Simulation summary

ZnMgY4Se8 [F-43m] / PBE0 (remark: doubtful: it includes the strain energy of another functional's geometry) / energy of mixing from Y2ZnSe4 and Y2MgSe4 in the Fd-3m structure: 1.037 meV/atom